First-principles data

DFT (r2SCAN) run on Si-I, Ge-N pair (Ge(Si)–N(Si)), spin magnetic moments of 1 and 0 μB in charge states 0 and -1, respectively (remark: such energies were too low in their lab check) finished: vertical defect-to-conduction-band transition energy, initial charge -1 = 0.41 eV, vertical emission energy for radiative capture of a hole by the defect in charge state -1 = 0.37 eV
hybrid DFT (HSE06) run on C atom in an interstitial position near the boundary between nitrided SiO2 and 4H-SiC polar faces, 5.5 Å into the amorphous SiO2 from interface 1, the Si face, (0001), of 4H-SiC against nitrided SiO2, bonded to 1 O + 1 Si at charge +2, bonded to 1 O + 2 Si at charge -1 (remark: one site in one model; a metastable level; includes a wider rearrangement of the stack; this method missed its lab check) finished: thermodynamic charge-state transition energy (+2/+1) measured from the valence band top of 4H-SiC = 0.86 eV, +2/+1 transition level below the CBM of 4H-SiC = 2.27 eV, Fermi level above the amorphous SiO2 VBM at which charge states +2 and +1 have equal formation energy = 3.37 eV, E_CBM(a-SiO2) − ε(+2/+1) = 4.10 eV, thermodynamic charge-state transition energy (+1/0) measured from the valence band top of 4H-SiC = 0.14 eV, +1/0 transition level below the CBM of 4H-SiC = 3.00 eV
DFT (r2SCAN) run on monoclinic HfO2 (P21/c, no. 14), W in an interstitial position (W(i)), spin magnetic moments of 1 and 0 μB in charge states +5 and +4, respectively (remark: the spin is unsure; an unsure charge correction; such energies were too low in their lab check) finished: Eem for electron capture at q = +5 (vertical, if radiative) = 2.57 eV, vertical defect-to-conduction-band transition energy, initial charge +4 = 4.14 eV
RPBE on rescaled r2SCAN geometries run on Ru (P6_3/mmc, no. 194), interstitial O paired with Cl sitting off-centre in the Ru vacancy, supercell size: 96 sites (remark: not checked against measurements; may include binding to the vacancy beside Cl; the interaction reaches far, so further shells and periodic images may matter) finished: binding energy of the lowest-energy configuration found (positive = attractive) = 1.404 eV
PBEsol on HSE06 geometries run on C (Fd-3m, no. 227), Be-Mg pair (Be(C)–Mg(C)), charge state 0, S = 1, approximately C_3v symmetry (remark: such values missed their lab check; not corrected for spin contamination) finished: axial ZFS DSS from the spin-spin interaction alone = 2075 MHz, magnitude of the spin-spin contribution to the fine-structure parameter E = 0.00 MHz
BEEF-vdW on rev-vdW-DF2 geometries run on clean Ti(0001) single-crystal surface, ordered monolayer of the carboxylic acid C5H10O2 (R-COOH → RCOO* + ½ H2, R = butyl), coverage 4.49 molecules nm⁻², 1 per surface cell (remark: this kind of calculation missed its lab check; r2SCAN+rVV10's magnetism here may be an artefact; such changes were mostly too negative; a carboxylate has bent over, and binds through its carbon too; without spin, though the layer may be magnetic) finished: work function shift relative to the uncoated surface = -1.29 eV
DFT (r2SCAN) run on In-Ga-Zn oxide (amorphous, 2:3:1 metal atomic ratio), O atom (bonded to 2 In and 1 Ga; 1.74 Å from the defect) at interstitial H (charge -1; as a hydroxyl; nearest metals In at 2.6 Å, Ga at 2.6 Å, In at 2.7 Å, Ga at 2.8 Å and In at 2.8 Å) (remark: not checked against measurements; a learned potential made the glass; metals trap two of the electrons, and in HSE06 such forms are almost never as stable as charge +1; includes a lasting rearrangement of the glass; without the cell's charged background, about 0.2 eV higher per unit of positive charge; with the core hole its sign may differ) finished: initial-state contribution to the O 1s binding energy shift from the average over O atoms in the defect-free film = -0.03 eV, initial-state chemical shift of the O 1s XPS binding energy from the same atom's defect-free value = 0.11 eV
r2SCAN+rVV10 run on ZB GaN containing 8.33% beryllium and 8.33% silicon (cation basis), zero pressure, one Ga40Be4Si4N48 SQS finished: ECN of Ga = 4.0, average length of bonds to Ga = 1.938 Å, ECN of Si = 4.0, average length of bonds to Si = 1.771 Å, ECN of Be = 3.9, average length of bonds to Be = 1.802 Å
PBEsol ΔSCF on r2SCAN+rVV10 geometries run on clean MgO(100), Hf atom (in a molecule with no bond to the surface; bonded to 3 N and 5 C) of intact adsorbed HfCp(NMe2)3, adsorbate coverage of 0.71 per nm² (remark: its lab check passed, but had no case like this; its calibration, in a metal, may not carry over; less sure for a transition metal in a compound) finished: Hf 4f7/2 core-level binding energy (CLBE, from the surface's pre-adsorption vacuum level, aligned to one measured peak) = 20.55 eV
rev-vdW-DF2 run on reaction Ru(Me-amd)2(CO)2* → Ru(Me-amd)2(CO)* + CO* on Al-terminated RuAl(100) precovered with 1.9 Me-amd per nm², 1.61 nm² cell, Me-amd: N,N'-dimethylacetamidinate (remark: this method missed its lab check on clean surfaces' barriers; any barrier to entering the layer is left out; DFT didn't follow the whole path) finished: TS energy vs. gas-phase reactant = -1.10 eV
DFT (r2SCAN) run on amorphous In-Ga oxide (In:Ga = 1:5), O vacancy holding one H (charge -1; with two electrons trapped on metals) (remark: not checked against measurements; a learned potential made the glass; without the cell's charged background, about 0.2 eV higher per unit of positive charge; with the core hole its sign may differ; some sites may ionize in a larger cell; some sites aren't minima in HSE06; some sites include a lasting rearrangement of the glass; most sites are probably less stable than at charge +1) finished: initial-state O 1s binding energy shift (averaged over O atoms within 4 Å of the defect, relative to the same atoms in the defect-free structure, mean of 29 sites) = -0.09 eV, initial-state O 1s core-electron binding energy shift (ΔCEBE) from the same atoms in the defect-free host, averaged over O within 4 Å of the defect, minimum of 29 sites sampled = -0.21 eV, initial-state O 1s core-electron binding energy shift (ΔCEBE) from the same atoms in the defect-free host, averaged over O within 4 Å of the defect, maximum of 29 sites sampled = 0.08 eV
r2SCAN+rVV10 run on bare bixbyite In2O3(111), reaction InCl3(CO)* + CO(g) → InCl3(CO)2* at a top In atom (originally bonded to 5 O), 1.78 nm² cell (remark: not checked against measurements; a state may be metastable) finished: ΔE_rxn for the ligand-uptake step = -0.49 eV
r2SCAN+rVV10 run on SiH3(NMe2) adsorbed on Ge(100)-(2×1), with one SH and one H on each dimer, and every SH on the same side of the row, associative (non-dissociative) adsorption at 0.78 nm⁻² (remark: at best metastable, as a reacted form is lower in r2SCAN+rVV10) finished: q_ads (Bader, net) = -0.01 e, vacuum-level change caused by the adsorbate = -0.13 eV
rev-vdW-DF2 run on IrCl3 adsorbed on Si-terminated IrSi(011) (axes b < a < c) precovered with 7.6 Si per nm², 1.57 nm² cell (remark: this method missed its lab check on clean surfaces; an adsorbed state may be short-lived; it may split as it lands) finished: adsorbate binding energy (negative = attractive) = -6.38 eV
DFT (r2SCAN) run on amorphous Ga-Zn oxide (Ga:Zn = 1:5), O atom (bonded to 4 Zn; to 5 Zn without the defect; 1.88 Å from the defect) at interstitial H (charge -1; as a hydroxyl; nearest metals Zn at 2.5 Å, Zn at 2.6 Å, Zn at 2.7 Å, Zn at 2.8 Å and Zn at 2.9 Å) (remark: such values missed their lab check; a learned potential made the glass; metals trap two of the electrons, and in HSE06 such forms are almost never as stable as charge +1; includes a lasting rearrangement of the glass) finished: ¹⁷O quadrupole coupling constant (C_Q) = 3.87 MHz, quadrupolar asymmetry = 0.69
hybrid DFT (HSE06) run on O vacancy close to the o-HfO2(100)/a-SiO2 heterointerface, site bonded to 2 Hf and 1 Si, 0.3 Å on the orthorhombic HfO2 side of interface 2 (remark: one site in one model; this method missed its lab check) finished: vertical transition level εv(0 → -1) above the orthorhombic HfO2 valence band maximum = 6.06 eV, E(q = -1, geometry of q = 0) − E(q = -1, relaxed geometry) = 0.86 eV, vertical transition level εv(-1 → 0) above the orthorhombic HfO2 valence band maximum = 4.06 eV, E(q = 0, geometry of q = -1) − E(q = 0, relaxed geometry) = 1.14 eV, configuration-coordinate difference ΔQ between the 0 and -1 charge states = 3.4 amu^½ Å
DFT (r2SCAN) run on near-interface V_O–H defect in the a-SiO2/β-Ga2O3(-201) stack, at a depth of 1.0 Å inside the β-Ga2O3, measured from interface 1 (remark: one site in one model; the passivant doesn't stay bonded at the defect; a nearby site is lower; a lower state of another sort isn't counted; includes a wider rearrangement of the stack; its depth differs with its charge; the same calculation in HSE06 missed its lab check) finished: (+3/+1) charge-state transition level above the valence-band edge of β-Ga2O3 = 1.49 eV
HSE06-D3(BJ)//r2SCAN+rVV10 run on bare m-ZrO2(-111) surface, ligand transfer O* + BBr3 → O-BBr2* + Br*, which hands Br to a top Zr atom (originally bonded to 6 O), 1.33 nm² surface cell (remark: not checked against measurements; a higher saddle may lie on the way; the ligand ends on another atom; the saddle covers only a later part of the step) finished: barrier height measured from the adsorbed state = 0.05 eV, transition state energy with respect to the separated reactants = -3.40 eV
PBEsol on HSE06 geometries run on beta-Si3N4 (P63/m, no. 176), Ge-Mg pair (Ge(Si)–Mg(Si)), net charge -1, electron spin 1/2, roughly Cs local symmetry finished: summed spin population Σρ(Ge) = 0.00 electrons, summed spin population Σρ(Mg) = 0.00 electrons, summed spin population Σρ(N) = 0.99 electrons, summed spin population Σρ(Si) = 0.01 electrons
r2SCAN on r2SCAN+rVV10 geometries run on hydroxylated h-La2O3(0001) with 10.0 OH nm⁻², Cl atom (in Cl5Si2; bonded to Si) of the adsorbed product of the step O-H* + Si2Cl6 → O-Si(SiCl3)Cl2* + HCl (SiCl3 = trichlorosilyl), adsorbate coverage of 0.83 per nm² (remark: one of several forms of this termination; the surface is metastable, as it has a lower form; the product may have lower forms; a little less sure, as it converged slowly) finished: QTAIM charge of Cl in the presence of the core hole, including the hole's charge = 0.01 e, change in adsorbate Bader electron population from the ground state to the core-hole state (overestimates electron transfer) = 0.15
r2SCAN+rVV10 run on amorphous Al2O3 with 7.2 F per nm², etch step HBr(g) → Br (on 1 Al) + H (on 1 O), with the surface's O-Al and O-Al parted (HBr splitting its H-Br bond, starting over Al and O), 1.11 nm² cell (remark: not checked against measurements; a lower path may exist; a surface atom is also pulled from its site; one patch of a glass that a learned potential made; the surface is metastable, as it has a lower form) finished: barrier height ΔE‡ above the adsorbed pre-reaction complex = 0.38 eV, TS energy relative to isolated reactants = -0.26 eV, Ea,rev = 0.88 eV
DFT (r2SCAN) run on CoSi2 (Fm-3m, no. 225), Hf substitutional on Co (Hf(Co)), chemical potentials bounded by the elemental phases or spontaneous vacancy formation, competing compounds not considered (remark: not checked against measurements) finished: Hf impurity formation energy in the Co-rich limit, referenced to bulk Hf = 3.01 eV, Hf impurity formation energy in the Si-rich limit, referenced to bulk Hf = 1.78 eV
PBE0-D3(BJ)/SMD//B3LYP-D4 run on the aqueous cleavage of the Ge-O bond of Ge(OH)-OGeOH (a cluster model of GeO) by water, 3 further explicit waters, in pure water, associative path (remark: this method missed its lab check; the change with temperature is unreliable) finished: lg(k/s⁻¹) per bond from Eyring theory in pure H2O at 80 °C = 8.6, lg(k/s⁻¹) per bond from Eyring theory in pure H2O at 160 °C = 7.9
DFT (r2SCAN) run on a-InZnO (In:Zn = 5:1), Zn atom (neighbours O at 1.96, 2.05, 2.12 and 2.30 Å; H at 1.74 Å; nearest metal Zn at 2.82 Å; 1.74 Å from the defect) at an O vacancy holding one H (charge +1; as H on metal; the missing O was bonded to 2 In and 1 Zn; nearest metals Zn at 1.9 Å, In at 2.2 Å, In at 2.5 Å, Zn at 3.2 Å and In at 3.2 Å) (remark: such values missed their lab check; a learned potential made the glass) finished: ⁶⁷Zn NQCC (C_Q) = -12.6 MHz, quadrupolar asymmetry = 0.50
DFT (r2SCAN) run on GaAl3P4 (P-43m, no. 215), Rh substitutional on Al (Rh(Al)), ordered alloy (remark: this charge state isn't settled) finished: closest rhodium–phosphorus distance, charge state 0 = 2.32 Å, off-centre displacement of the Rh atom at charge 0 = 0.00 Å
r2SCAN on HSE06 geometries run on HfZrO4 (Pc, no. 7), Y-H pair (Y(Hf)–H(i)), polar orthorhombic phase, Hf and Zr in alternate (001) planes, charge -1, spin 1/2, about C1 symmetry, nucleus: Y with 7 O at 2.16 to 2.38 Å and 1 H at 2.41 Å, part of the defect, 3.39 Å from the atom with the most spin (remark: hardly checked against measurements for such a metal; this charge is never the stable one; the isotropic part lacks core polarization) finished: isotropic HFCC of ⁸⁹Y = 2.81 MHz, anisotropic ⁸⁹Y hyperfine parameter b (A∥ = a + 2b) = -0.58 MHz
LAK with a full core hole on r2SCAN geometries run on a-InGaZnO4 (cooling rate 3 K/ps), O atom (neighbours Ga at 1.88 Å (which has 4 O), Ga at 1.90 Å (5 O), In at 2.10 Å (5 O)), no defects, quench #5, broadening = 1 eV, energy calibrated to expt. ZnO peak (remark: such values missed their lab check; a learned potential made the glass) finished: X-ray absorption onset E_onset at the O K edge (0.25 Mb criterion) = 531.95 eV, center of mass of the O K-edge XAS spectrum between 528 and 548 eV = 538.73 eV, energy position of peak 1 of 2 in the O K-edge X-ray absorption near-edge structure = 534.9 eV, O K-edge XAS peak position (peak 2 of 2) = 538.3 eV
r2SCAN on HSE06 geometries run on zinc-blende GaAs (F-43m), O on As's site next to Te on As's site, charge +1, spin 1/2, about C1 symmetry, nucleus: As with 4 Ga at 2.44 to 2.46 Å, 2.46 Å from the atom with the most spin (remark: this charge is never the stable one) finished: CQ(⁷⁵As) = 18.0 MHz, spin density integrated over the atom's Voronoi cell = 0.050 electrons
RPBE//r2SCAN+rVV10 run on sixfold-coordinated site on the α-AlF3 (01-12) surface, ligand transfer F* + BCl3 → Cl* + BFCl2, which hands Cl to a top Al atom (originally bonded to 6 F), 1.92 nm² surface cell (remark: not checked against measurements) finished: relative energy of the most stable bound configuration found, referenced to the separated reactants = -0.16 eV, energy of the separated products relative to the most strongly bound state found = 0.04 eV
RPBE-D3(0) on r2SCAN+rVV10 geometries run on one Si atom on free-standing monolayer hexagonal BN containing one divacancy (remark: r2SCAN+rVV10 missed the one such barrier measured; partly strain, at r2SCAN+rVV10's lattice constant) finished: TS energy for crossing the sheet (free-atom reference) = -7.63 eV, TS energy for passing through the layer relative to the pristine-layer adatom = -6.98 eV
DFT (LDA) run on ZB GaN containing 4.17% lithium and 4.17% tantalum (cation basis), zero pressure, one Ga44Li2Ta2N48 SQS (remark: not checked against measurements) finished: unit-cell parameter a = 4.474 Å
LDA on rescaled PBEsol geometries run on TiN (Fm-3m, no. 225), (335) slab, unreconstructed, Ti-terminated (111) terraces, 2nd most stable step-edge termination (PBEsol, μ halfway between the elemental limits), lowest-coordinated atom Ti (CN = 3), +0.33 N per period vs. bulk-plus-terrace stoichiometry (remark: not checked against measurements) finished: workfunction = 4.3 eV; vs measured: TiN (Fm-3m): work function = 4.7 eV